Q: What does GGA-PBEsol give for a freestanding sheet of GeI2?
A: The unit-cell parameter a is 4.194 Å, the average nearest-neighbor distance is 2.977 Å and the distance between the outermost atomic planes is 3.464 Å.

Task: estimate the r²SCAN result for tetragonal Pb4C3Ge [P-4m2] (-1% biaxial strain in the (001) plane).
Answer: unit-cell parameter a 3.838 Å, lattice parameter c 11.74 Å, density 9.002 g cm⁻³, average nearest-neighbor distance 2.372 Å, shortest Ge–X distance (X in the first shell) 2.711 Å and distance from Ge to its farthest first-shell neighbor 2.711 Å

Q: What does r²SCAN give for orthorhombic TiIr2NbO8 [Cmmm] (at 4 GPa)?
A: The unit-cell parameter a is 6.467 Å, the lattice constant b is 6.485 Å, the lattice parameter c is 6.213 Å, the density is 8.325 g cm⁻³, the average nearest-neighbor distance is 1.979 Å and the shortest Ti–X distance (X in the first shell) is 1.953 Å.

Task: estimate the GGA-PBE result for trigonal ordered Hg0.5Zn0.5Te [P3m1].
Answer: unit-cell parameter a 4.524 Å, lattice parameter c 7.471 Å, density 6.534 g cm⁻³ and average nearest-neighbor distance 2.736 Å